Calculated properties

According to PBE, PbTe$_3$V (space group Cmcm) has a largest atomic magnetic moment of 1.16 Bohr magnetons, a net magnetization of 0.00 T, an absolute DOS spin polarization at E$_F$ of 0.0 % and a FM stabilisation energy against the most favourable competing order of -14 meV per magnetic atom.

When ZrO2 (phase not stated) is measured, the band gap is 5.8 eV (indirect). According to HSE06, zirconium(IV) oxide (space group P4/n) has a calculated E$_g$ of 5.00 eV.

According to r²SCAN, Ge$_8$SiSn (space group I-4) has a ΔE$_f$ of 0.02 eV/atom.

At the r²SCAN level, BiPd$_4$Sb$_{12}$ (space group P2$_1$) shows a bulk elastic modulus of 46 GPa.